Calculated properties

Formula; System; Method; Remark; Result
gas-phase silylation Mo(CH2CHCH2)Cp(CO)2 + Si2H6 → Mo(SiH3)Cp(CO)2 + SiH3CH2CHCH2; -; ωB97X-D3(BJ); -; "length of the new molybdenum–silicon bond in the first reaction product 2.31 Å; Mayer bond order of the first product's new molybdenum–silicon bond 1.09; first product's Hirshfeld charge on molybdenum 0.25 e; length of the newly formed Si–C bond in the second product 1.88 Å; MBO of the newly formed Si–C bond in product 2 1.03; Hirshfeld (stockholder) charge on the second product's Si atom 0.31 e"
reaction MoF5(g) + Si2H6(g) → Mo(SiH3)F4(g) + SiH3F(g); -; ωB97X-D3(BJ); -; "length of the new molybdenum–silicon bond in the first reaction product 2.51 Å; Mayer bond order of the first product's new molybdenum–silicon bond 1.00; first product's Hirshfeld charge on molybdenum 0.84 e; length of the newly formed Si–F bond in the second product 1.61 Å; MBO of the newly formed Si–F bond in product 2 1.06; Hirshfeld (stockholder) charge on the second product's Si atom 0.43 e"
reaction MoO2F2(g) + SiH4(g) → MoO2(SiH3)F(g) + HF(g); -; ωB97X-D3(BJ); a species has a lower, rearranged form; "length of the new molybdenum–silicon bond in the first reaction product 2.55 Å; Mayer bond order of the first product's new molybdenum–silicon bond 0.94; first product's Hirshfeld charge on molybdenum 0.88 e"
reaction MoO2Cl2(g) + SiH2Cl2(g) → MoO2(SiHCl2)Cl(g) + HCl(g); -; ωB97X-D3(BJ); a species has a lower, rearranged form; "length of the new molybdenum–silicon bond in the first reaction product 2.54 Å; Mayer bond order of the first product's new molybdenum–silicon bond 0.89; first product's Hirshfeld charge on molybdenum 0.77 e"
the gas-phase silylation MoO2Br2 + SiH4 → MoO2(SiH3)Br + HBr; -; ωB97X-D3(BJ); a species has a lower, rearranged form; "length of the new molybdenum–silicon bond in the first reaction product 2.55 Å; Mayer bond order of the first product's new molybdenum–silicon bond 0.94; first product's Hirshfeld charge on molybdenum 0.75 e"
reaction MoO2Cl2(g) + SiH4(g) → MoO2(SiH3)Cl(g) + HCl(g); -; ωB97X-D3(BJ); a species has a lower, rearranged form; "length of the new molybdenum–silicon bond in the first reaction product 2.55 Å; Mayer bond order of the first product's new molybdenum–silicon bond 0.93; first product's Hirshfeld charge on molybdenum 0.78 e"
gaseous Mo(SiH3)F5; name: pentafluoro(silyl)molybdenum; ωB97X-D3(BJ); -; "interatomic distance d(Mo-Si) 2.533 Å; shortest distance from the central molybdenum atom to a ligand fluorine atom 1.835 Å; longest center-to-ligand Mo–F distance 1.859 Å; minimum bond angle θ(F–Mo–F) 81 degrees; θ_max(F–Mo–F) 146 degrees; θ_min(F–Mo–Si) 72 degrees"